Calculated properties

Task: estimate the HSE06 result for the (11-20) surface plane of Cs1 Te1 Tl1 (P3m1, trigonal) (14.9 Å thick layer).
Answer: theoretical lowest direct bandgap 1.808 eV

Q: What does rVV10 give for ZrSe2Br2 (P-1)?
A: The enthalpy of formation is -1.3 eV/atom.

Task: estimate the HSE06 result for a Na_Sn center in cubic Nb3Sn (x_Na = 25%).
Answer: DOS within ~0.4 eV of EF 0.884 states/eV per atom

Q: What does BEEF-vdW give for a Cu_Pt center in Ga1 Ge1 Pt1 (F-43m, cubic) (1/8 substitution)?
A: The substitution energy is 1.4 eV.

Q: What does LDA give for the (11-20) surface plane of Cl1 F2 K1 (R-3m, rhombohedral) (10.8 Å thick layer)?
A: The EA is 3.3 eV.

Q: What does HSE06 give for the (001) surface plane of Ba1 Ga1 Li1 P2 (C2/m, monoclinic) (8.3 Å thick layer)?
A: The valence band maximum below the vacuum level is 3.4 eV.

Task: estimate the HSE06 result for a Mo_Si center in Mg2 O4 Si1 (P-3m1, trigonal) (1/6 substitution).
Answer: substitution energy 4.9 eV

Task: estimate the r2SCAN result for a neutral V_Ag center in Ag1 Cu7 (P2/m, monoclinic) (simulation box of 32 atoms).
Answer: mean outward NN displacement Δr around the defect -0.060 Å and displacement d_max of the most displaced host atom 0.156 Å

Q: What does HSE06 give for C15 LaCo2 (Fd-3m, cubic)?
A: The V/N is 18 Å3/atom.

Q: What does rSCAN give for Cu1 F6 Rh1 (R-3, rhombohedral)?
A: The maximum atom-resolved spin moment is 0.923 μB.

Task: estimate the PBEsol+DMFT result for Co3 Fe2 Ni1 Pd2 (P-1, triclinic).
Answer: largest long-lived d-shell local moment in the paramagnetic state 2.231 μB and largest instantaneous d-shell moment m_inst 2.605 μB

Task: estimate the HSE06 result for ordered In0.5Ga0.5N (Amm2, orthorhombic).
Answer: lattice parameter along the a axis 3.340 Å, lattice constant b 13.44 Å and c-axis length 9.467 Å

Task: estimate the r²SCAN+rVV10 result for a Ge_P center in ferroelectric KH2PO4 (1/4 substitution).
Answer: total magnetization of the cell 1 μB and maximum atom-resolved spin moment 0.405 μB

Q: What does HSE06 give for Se substituting for P in HfZrAsP (P-6m2) (1 in 8)?
A: The substitution energy is 0.8 eV.

Task: estimate the LAK result for the (11-20) surface plane of Co1 Cu1 H6 K2 (P-3m1, trigonal) (11.1 Å thick layer).
Answer: valence band maximum below the vacuum level 3.2 eV

Q: What does HISS give for the (110) surface plane of Cu1 La1 Mg1 Zn1 (F-43m, cubic) (12.2 Å thick layer)?
A: The DOS within ~0.2 eV of EF is 0.441 states/eV per atom.

Q: What does HSE06 give for the (010) surface of Ga6P2As3Sb (Cm) (6.0 Å film)?
A: The theoretical lowest direct bandgap is 1.823 eV.

Q: What does MACE-MPA-0 (machine-learned potential) give for ordered Cr2In0.5Al0.5C (P-6m2, hexagonal)?
A: The lowest zone-center optical phonon frequency (negative if imaginary) is 68.52 cm⁻¹.

Task: estimate the HSE06 result for the (010) surface plane of Te1 Zn1 (Pmmn, orthorhombic) (19.8 Å thick layer).
Answer: EA 3.3 eV
Measurements on Te1 Zn1 (cubic, F-43m) find an electron affinity of 3.53 eV (298 K).

Task: estimate the MGGAC result for Rb2TiCl4Br2 (I4/mmm).
Answer: theoretical lowest direct bandgap 2.451 eV

Q: What does PBEsol give for ordered MnRuRhSi0.25Ge0.75 (P-43m, cubic)?
A: The V/N is 13 Å3/atom.

Task: estimate the HSE06 result for Mg3NiPd2Ga3 (P-62m) (remark: doubtful).
Answer: DOS within ~0.4 eV of EF 0.278 states/eV per atom

Task: estimate the optPBE-vdW result for the (110) surface plane of Ag1 Al1 Sc1 Zn1 (F-43m, cubic) (9.1 Å thick layer) (remark: doubtful: it includes the strain energy of another functional's geometry).
Answer: surface energy σ 1.1 J m-2

Task: estimate the r²SCAN+rVV10 result for C1 Zr2 (R-3m, rhombohedral).
Answer: V/N 17 Å3/atom